HSE predicts that oxygen interstitial near the heterointerface of an amorphous HfO2 film on amorphous InGaZn4O7 (d = 4.0 Å from interface 2 into a-InGaZn4O7, bonding: 1 O (q = +2), 4 Zn (q = -2)) (remark: one site in one model; shallow levels aren't counted) has an energetically favored charge state with the Fermi level at the top of the valence band of amorphous InGaZn4O7 of 2 e and a stable charge state with the Fermi level at the conduction band minimum of a-InGaZn4O7 of -2 e.
HISS gives an O vacancy with 2 N in place of 2 O beside it near the interface of amorphous Al2O3 on amorphous InGaZn4O7 (0.1 Å into the amorphous Al2O3 from interface 1) (remark: one site in one model; shallow levels aren't counted; involves a charge at which two N have bonded as N2 or its anion; the defect moves or rebonds away from this site; includes a wider rearrangement of the stack) an energetically favored charge state with the Fermi level at the top of the valence band of amorphous InGaZn4O7 of 6 e.